Calculated properties

bixbyite In<sub>2</sub>O<sub>3</sub> (space group No. 206), native O interstitial (O<sub>i</sub>), spin magnetic moments of 1 and 0 μB in charge states -1 and -2, respectively by DFT (r2SCAN) (remark: one charge is never the lowest (negative U); this method missed its lab check) → charge-state transition level (-1/-2) referenced to the VBM 1.44 eV, charge-state transition level (-1/-2) under the CBM 0.23 eV
interstitial H in amorphous In-Ga-Zn oxide (In:Ga:Zn = 3:1:1), mean over sites by HISS + transition-state theory with r²SCAN prefactors (remark: a learned potential made the glass; not checked against measurements; in r2SCAN it would probably ionise first at some sites) → log10 of the hop rate (s⁻¹) for the lowest-barrier H jump between metal atoms, charge state -1, 100 °C 1.9, log10 of the hop rate (s⁻¹) for the lowest-barrier H jump between metal atoms, charge state -1, 250 °C 4.8, log10 of the hop rate (s⁻¹) for the lowest-barrier H jump between metal atoms, charge state -1, 400 °C 6.6
amorphous InGaZnO4 of low density (5.24 g/cm³), In atom (bonded to 6 O; 3.88 Å from the defect) at interstitial H (charge +1; as a hydroxyl; nearest metals Zn at 2.5 Å, Zn at 2.6 Å, Zn at 2.6 Å, In at 2.7 Å and In at 3.2 Å) by DFT (r2SCAN) (remark: not checked against measurements; a learned potential made the glass; includes a lasting rearrangement of the glass; without the cell's charged background, about 0.2 eV higher per unit of positive charge; with the core hole its sign may differ) → initial-state In 1s binding energy relative to the average for indium in the defect-free film -0.13 eV, initial-state ΔBE(In 1s) vs. the same atom without the defect 0.12 eV
amorphous HfO2 with 6.7 OH per nm², reaction [C4H10N]* + HfCl4 → Cl* + [C4H10N]HfCl3 at a full inhibitor layer of butylamine (bound by BuNH2 + OH* → C4H10N* + H2O; 4.2 per nm²), 1.19 nm² cell by HSE06-D3(BJ)//r²SCAN+rVV10 (remark: not checked against measurements; one patch of a glass that a learned potential made) → ΔE<sub>TS</sub> (vs. separated reactants) -0.10 eV, activation barrier from the adsorbed state 0.82 eV, E(adsorbed products) − E(separated reactants) -0.47 eV, ΔE, separated reactants → separated products 0.25 eV
aqueous-phase scission of the gallium–oxygen bond in Ga(OH)<sub>2</sub>(H<sub>2</sub>O)-OGa(OH)<sub>2</sub>(H<sub>2</sub>O) (a molecular model for Ga<sub>2</sub>O<sub>3</sub>) by H<sub>2</sub>SO<sub>4</sub>, 1 M pre-complexed etchant, +3 explicit H2O, new metal-ligand bond forms first by ωB97M-V/SMD//B3LYP-D4 (remark: this method missed its lab check; the metal has fewer neighbors than in many solids, so may react far more easily than its film; the metal may hold too few waters; ωB97M-V's barriers on metals are below measured ones; forms with a further bridge, which can be much lower, were left out) → gas-phase electronic contribution to ΔG‡ at 25 °C 68.4 kJ mol⁻¹, continuum solvation contribution to ΔG‡ at 25 °C -16.3 kJ mol⁻¹, zero-point energy contribution to the Gibbs free energy of activation at 25 °C 2.0 kJ mol⁻¹, thermal enthalpy component of the free energy barrier at 25 °C -2.6 kJ mol⁻¹, entropic contribution (−TΔS‡) to the Gibbs free energy of activation at 25 °C 5.1 kJ mol⁻¹
clean (100)-oriented TiN surface, reaction SiMe3(NMe2) → SiMe3* + NMe2* (SiMe3(NMe2) = (dimethylamino)trimethylsilane), in-plane cell area 1.16 nm², pressure of the gas 10 Pa by transition-state theory on rev-vdW-DF2//r²SCAN+rVV10 (remark: this method missed its lab check on sticking probabilities; with estimated vibrations) → log10 of the surface reaction rate constant relative to the adsorbed state, k in s⁻¹, T = 250 °C 1.3
gaseous ZnMe(dmp), name: (3-dimethylaminopropyl)(methyl)zinc by ωB97M-V without VV10//ωB97X-D3(BJ) → permanent electric dipole moment 2.93 D
[Ce(H<sub>2</sub>O)<sub>9</sub>]⁴⁺(aq), tricapped trigonal prismatic, singlet by ωB97M-V/SMD//B3LYP-D4 with 12 explicit outer waters → mean total intrinsic atomic orbital (IAO) charge of the outer-shell waters 1.21 e